First-principles data

Formula	Space group	Case	Functional	Result
trigonal ZnMnF6	P-31c	-	r²SCAN+U	density of states effective mass for electrons 3.2 m_e; effective density of states in the conduction band at 300 K 1.4e+20 per cm³; energy of the next same-spin conduction band above the lowest conduction band 0.07 eV; E_CBM(opposite spin) − E_CBM 0.98 eV; effective mass of holes 11 m_e; hole DOS effective mass 13 m_e
tetragonal Rh2Pt3Cu	P4/mmm	-	r²SCAN	average partial charge on rhodium by Bader partitioning 0.21 e; average partial charge on platinum by Bader partitioning -0.27 e; average partial charge on copper by Bader partitioning 0.38 e
Tl2Cu2GeTe4	Fmm2	-	r²SCAN+rVV10	PDOS(E_F) of thallium 6s orbitals per eV per atom of Tl 0.001; PDOS(E_F) of thallium 6p orbitals per eV per atom of Tl 0.005; PDOS(E_F) of copper 3d orbitals per eV per atom of Cu 0.022; PDOS(E_F) of germanium 4s orbitals per eV per atom of Ge 0.008; PDOS(E_F) of germanium 4p orbitals per eV per atom of Ge 0.002; PDOS(E_F) of tellurium 5s orbitals per eV per atom of Te 0.001
orthorhombic La2MnGe3	Fmmm	-	r²SCAN	net spin moment 0.00 Bohr magnetons per atom
monoclinic TlV5S8	Cm	-	r²SCAN	band gap pressure coefficient -7.1 meV/GPa; calculated volumetric deformation potential of the energy gap 0.46 eV; calculated volume deformation potential of the minimum direct band gap -0.30 eV; logarithmic volume derivative of the magnetic moment 0.47; modulus of hydrostatic compression 65.1 GPa
PtAg6Au	P4/mmm	-	r²SCAN	nearest-neighbour spacing d(Ag–Ag) 2.86 angstrom; nearest-neighbour bond length d(Pt–Ag) 2.86 angstrom; nearest-neighbour bond length d(Ag–Au) 2.88 angstrom
monoclinic KBiSn2Br8	P2/m	-	r²SCAN+rVV10 shifted to the HSE06 gap	n (E ∥ b, λ = 589 nm) 2.34; RI at 589 nm (vibration direction 38° from a) 2.41; refractive index (589 nm, 39° from c) 2.60
tetragonal Ti2CoNi	P4/mmm	-	r²SCAN	average partial charge on titanium by Bader partitioning 1.31 e; average partial charge on cobalt by Bader partitioning -1.23 e; average partial charge on nickel by Bader partitioning -1.40 e
YB	R-3m	-	r²SCAN+rVV10	σ_abs/V for a small spherical nanoparticle in water at λ = 400–700 nm 24 μm²/μm³; σ_abs/V for a small spherical nanoparticle in water at λ = 700–1350 nm 8.6 μm²/μm³
Cs2RbBAs2	C2/c	-	r²SCAN+SOC	valence-band spin splitting Δ_v 0.00 meV; linear-in-k valence-band spin-splitting parameter 0.00 eV Å; spin splitting Δ_CB 0.00 meV; spin-splitting strength α in the conduction band 0.00 eV Å
orthorhombic Nb3V3Rh2	Pmm2	-	r²SCAN	heat of formation -0.27 eV per atom
CaYCo2Si4	Amm2	-	r²SCAN	V/N 16.4 Å³/atom
Ti(HPO4)2·H2O	P21/c	-	r²SCAN+rVV10	B/G 0.93; longitudinal sound velocity 5.37 km s⁻¹; transverse sound velocity 3.57 km s⁻¹; average speed of sound 3.90 km s⁻¹; θ_Debye 542 K; glass limit of κ_lat 1.5 W/(m·K)
orthorhombic La3As2Se	Immm	-	r²SCAN+rVV10	real permittivity ε′ at 633 nm 9.5; imaginary permittivity ε″ at 633 nm 3.9
RbCaCuH4	P21/m	-	r²SCAN	shear elastic modulus 12.8 GPa; Young's modulus of elasticity 32.6 GPa; Poisson's ratio 0.28; crystallographic density D_x 3.00 g/cc; modulus of hydrostatic compression 22.9 GPa; universal anisotropic index 2.5
tetragonal CaLa3In4	P4/mmm	-	r²SCAN	elastic modulus c11 57.3 GPa; elastic modulus c12 39.4 GPa; elastic modulus c13 44.0 GPa; elastic modulus c33 59.8 GPa; elastic modulus c44 37.5 GPa; elastic modulus c66 41.8 GPa
tetragonal PbScO2F	P4mm	-	r²SCAN	Pb 6s orbital occupancy per atom 1.8; occupied Pb 6s band center relative to the valence band maximum -5.44 eV; Pb 6p orbital occupancy per atom 1.0; occupied Pb 6p band center relative to the valence band maximum -2.64 eV; Sc 3d orbital occupancy per atom 1.1; occupied Sc 3d band center relative to the valence band maximum -3.16 eV
double half-Heusler Ti2FeNiSb2	-	57Fe nuclear gamma resonance (NGR) spectrum	r²SCAN	Fe IS vs. α-Fe 0.05 mm/s; ΔE_Q(Fe) 0.09 mm/s; main component V_zz of the EFG tensor at Fe 0.52 ×10²¹ V/m²; Fe quadrupolar asymmetry parameter η_Q 0.00
monoclinic C15H14BrN2O3V	Pc	-	HSE06	calculated direct gap E_g^dir 3.38 eV; calculated fundamental gap including spin–orbit effects 3.37 eV
monoclinic KAmSiS4	P2_1	-	r²SCAN+rVV10 shifted to the HSE06 gap	calculated offset of the absorption onset above the band gap 0.03 eV; direct absorption edge (α = 10 μm⁻¹) 2.40 eV; direct absorption coefficient at 589 nm 0.00 per μm; theoretical maximum power conversion efficiency of a 0.5 μm thick solar cell from direct absorption 19.0 %
orthorhombic Nb2O2(SO4)3	Pna2_1	-	r²SCAN	energy offset between the first and second valence bands 0.00 eV
tetragonal Ir2ZnGe	P4/mmm	-	r²SCAN	Ir 5d orbital occupancy per atom 8.2; normalized first moment of the occupied Ir 5d projected density of states about E_F -3.67 eV; Zn 3d orbital occupancy per atom 10; normalized first moment of the occupied Zn 3d projected density of states about E_F -7.79 eV; Ge 4s orbital occupancy per atom 1.4; normalized first moment of the occupied Ge 4s projected density of states about E_F -10.64 eV
monoclinic C14H6Cl2F4N6	P2_1/c	-	r²SCAN+rVV10 shifted to the HSE06 gap	static refractive index n(0) 2.01; high-frequency dielectric constant 4.05; refractive index at a wavelength of 589 nm 2.35; double refraction at long wavelengths 0.619; birefringence at 589 nm 1.045; direct absorption edge (α = 1 μm⁻¹) 2.66 eV
trigonal CsRuInH6	P312	-	r²SCAN	V/N 14.6 Å³/atom